Simulation summary

Q: What does revTPSS give for Y4SiPTeSe (No. 10) (remark: doubtful: it includes the strain energy of another functional's geometry)?
A: The formation energy is -1.6 eV per atom.

Task: estimate the DFT-PBEsol result for Ti4CoSn (No. 124).
Answer: volume 17 Å³ per atom

Task: estimate the optB88-vdW result for Sc7Ge2Te2(010) (No. 44) (d_slab = 13.7 Å).
Answer: density of states within about 0.2 eV of the Fermi level 1.185 states/eV per atom

Task: estimate the SCAN+rVV10 result for Mg2PtAg3 (No. 10).
Answer: density of states within about 0.4 eV of the Fermi level 0.285 states/eV per atom

Task: estimate the DFT-HSE06 result for MgGa2Al2(100) (No. 139) (d_slab = 8.2 Å).
Answer: calculated band gap 0.0 eV

Task: estimate the DFT-PBEsol result for Cs2Tl3IBr4 (No. 8).
Answer: volume 41 Å³ per atom

Task: estimate the DFT-HSE06 result for RbTlO(110) (No. 12) (d_slab = 10.6 Å).
Answer: calculated smallest direct gap 2.370 eV

Task: estimate the PET-OMAD-S (machine-learned potential) result for CaAuBi2 (No. 139).
Answer: formation energy -0.5 eV per atom

Q: What does DFT-r2SCAN give for Co4PdSe8 (I-4m2)?
A: The density of states within about 0.4 eV of the Fermi level is 0.510 states/eV per atom.

Q: What does DFT-HSE06 give for CoCu6Al(11-20) (No. 166) (d_slab = 4.0 Å)?
A: The density of states within about 0.2 eV of the Fermi level is 0.300 states/eV per atom, the spin polarisation near the Fermi level is -9.63 % and the largest spin moment on one atom is 1.934 μB.

Q: What does N12 give for Sn_Ti in Ni3Sn-type Ti3In (1/18 substitution)?
A: The substitution energy is -0.3 eV.

Task: estimate the MS-PBEl result for Ga_As in Ni2As (No. 225) (doped with 25% gallium).
Answer: density of states within about 0.4 eV of the Fermi level 0.711 states/eV per atom

Q: What does DD-RSH-CAM give for Se_Ag in orthorhombic AgCNS (1/8 substitution) (remark: doubtful: the result may have an error that comes from the set-up or the analysis)?
A: The largest spin moment on one atom is 0.223 μB.

Q: What does rVV10 give for v_Ga[0] (site 3 of 5) in Ga5N2P2Sb (No. 8) (30-atom supercell, referenced to the pure elements) (remark: doubtful: it includes the strain energy of another functional's geometry)?
A: The formation energy is 1.6 eV.

Q: What does DFT-r2SCAN give for CeIr2Sn2(100) (No. 129) (d_slab = 4.4 Å)?
A: The net magnetic moment is 0.0 μB per atom.

Task: estimate the PBEsol+DMFT result for v_W[0] (site 2 of 2) in NbW2S3Se3 (No. 156) (36-site supercell).
Answer: largest lasting moment of a d shell in the paramagnet 0.204 μB and largest instantaneous moment of a d shell 1.697 μB